* gas-phase dissociation MoMe⁺ → Mo⁺ + CH3: ωB97M-V//ωB97X-D3(BJ) (remark: not checked against measurements) ΔE_diss(0 K) 1.83 eV
* Mn(CO)⁺ formation from gaseous MnCl(CO)⁺ by neutral loss of Cl: ωB97M-V//ωB97X-D3(BJ) (remark: not checked against measurements) ΔE_diss(0 K) 3.92 eV
* the gas-phase dissociation ZrFCl3⁺ → ZrCl3 + F⁺: ωB97M-V//ωB97X-D3(BJ) (remark: not checked against measurements) ΔE_diss(0 K) 12.56 eV
* gas-phase dissociation LaMe2(OH)⁻ → LaMe2 + OH⁻: ωB97M-V//ωB97X-D3(BJ) (remark: not checked against measurements) ΔE_diss(0 K) 4.18 eV
* the gas-phase dissociation WO(OH)⁺ → WO + OH⁺: ωB97M-V//ωB97X-D3(BJ) (remark: not checked against measurements; a ground state's spin is unsure) ΔE_diss(0 K) 9.66 eV
* gas-phase dissociation Ir(allyl)(CO)3⁻ (rearranged) → Ir(CO)3⁻ + allyl: ωB97M-V//ωB97X-D3(BJ) (remark: not checked against measurements) ΔE_diss(0 K) 1.12 eV
* gas-phase reaction SF2Br⁻ → SFBr⁻ + F: ωB97M-V//ωB97X-D3(BJ) (remark: not checked against measurements) ΔE_diss(0 K) 3.82 eV
* reaction SnH2(NH2)2⁺(g) → SnH2(NH2)⁺(g) + NH2(g): ωB97M-V//ωB97X-D3(BJ) (remark: not checked against measurements) ΔE_diss(0 K) 1.51 eV
* InH⁺ formation from gaseous InHF⁺ by neutral loss of F: ωB97M-V//ωB97X-D3(BJ) (remark: not checked against measurements) ΔE_diss(0 K) 3.95 eV
* gas-phase dissociation Zr(NMe2)(OH)3⁺ → Zr(NMe2)(OH)2⁺ + OH: ωB97M-V//ωB97X-D3(BJ) (remark: not checked against measurements) ΔE_diss(0 K) 3.87 eV
* the gas-phase dissociation AlMe3(PH3)⁺ → AlMe3 + PH3⁺: ωB97M-V//ωB97X-D3(BJ) (remark: not checked against measurements) ΔE_diss(0 K) 2.01 eV
* gas-phase dissociation SiEtF2⁻ → SiF2 + C2H5⁻: ωB97M-V//ωB97X-D3(BJ) (remark: not checked against measurements) ΔE_diss(0 K) 3.42 eV